Calculated properties

Task: estimate the PBEsol result for the (11$\bar{2}$0) surface plane of CaCoNi$_2$Ga$_4$ (R$\bar{3}$m) (4.0 Å film).
Answer: computed band gap 0.0 eV

Task: estimate the WC result for the (100) surface plane of BaMgSnAs$_2$ (Cmc2$_1$) (4.5 Å film).
Answer: computed band gap 1.5 eV

Task: estimate the HSE06 result for FePd$_3$Ni$_2$ (P2/m) (remark: doubtful: it relaxed to a cell whose proportions differ from the given one's by over 8%).
Answer: computed band gap 0.0 eV

Task: estimate the WC result for a (001) film of La3RhSe2 (about 9 Å thick (on the ordered crystal's own axes)).
Answer: computed band gap 0.0 eV

Task: estimate the PBE0@PBE result for the (010) surface plane of Al$_3$PAs$_2$ (Imm2) (17.9 Å film).
Answer: computed band gap 2.3 eV

Q: What does r2SCAN give for Y$_2$OBr$_2$ (C2/m) (remark: doubtful: the gap is so narrow that the bands may be crossed or inverted)?
A: The computed band gap is 0.1 eV.

Q: What does r2SCAN+rVV10+SOC give for Ta2Ti3WRu6 (Immm)?
A: The computed band gap is 0.0 eV.

Task: estimate the r2SCAN+D4 result for a 2D sheet of In$_2$Sb$_4$Te$_9$ (Cm) (2 layers).
Answer: computed band gap 0.4 eV

Q: What does HSE06+D3(BJ) give for NbSn$_2$PtTe$_4$Se$_4$ (P2/m)?
A: The computed band gap is 0.0 eV.

Task: estimate the HSE06 result for the (010) surface of Sc4CN (C2/m) (6.5 Å film).
Answer: computed band gap 0.0 eV

Task: estimate the HSE06 result for the (010) surface plane of Mg$_3$HfTi$_2$N$_6$ (C2/m) (9.2 Å film).
Answer: computed band gap 2.1 eV

Q: What does HSE06 give for the (10$\bar{1}$0) surface plane of Zr$_2$N (P$\bar{3}$m1) (11.3 Å film)?
A: The computed band gap is 0.0 eV.